Computed values

gas-phase reaction AuMe3(PMe3) + NH3 → AuMe2(NH2)(PMe3) + CH4
functional: CCSD(T)//PBE0-D3(BJ)
remark: not checked against measurements
reaction enthalpy change, ΔH$_{rxn}$ (298 K): -6.9 kJ mol⁻¹

gas-phase ligand exchange Al(CH3CH(CH3)O)(CH3)2 + BH3 → AlH(CH3)2 + BH2OCH(CH3)2
functional: PBE0-D3(BJ)//ωB97X-D3(BJ)
remark: not checked against measurements
enthalpy change from reactants to products at 298 K: -20.1 kJ mol⁻¹

gas-phase ligand exchange NbH3Cp2 + SiH3N(CH3)2 → NbH2(N(CH3)2)Cp2 + SiH4
functional: ωB97M-V//ωB97X-D3(BJ)
remark: not checked against measurements
enthalpy change from reactants to products at 298 K: 77.9 kJ mol⁻¹
Gibbs free energy of the products relative to the reactants at 100 °C and 1 bar: 89.5 kJ mol⁻¹
Gibbs free energy of the products relative to the reactants at 200 °C and 1 bar: 92.7 kJ mol⁻¹
Gibbs free energy of the products relative to the reactants at 300 °C and 1 bar: 95.9 kJ mol⁻¹
Gibbs free energy of the products relative to the reactants at 400 °C and 1 bar: 99.1 kJ mol⁻¹

the gas-phase reaction Ru(CH3)Cp(CO)2 → Ru(CH3)Cp(CO) + CO
functional: optB88-vdW//PBE0-D3(BJ)
remark: the same calculation in ωB97M-V missed its lab check
molar enthalpy of reaction at 298 K: 221.5 kJ mol⁻¹